DFT results

Q: What does PBEsol give for SrMgO₂ in P4/nmm?
A: The static dielectric constant is 21.8.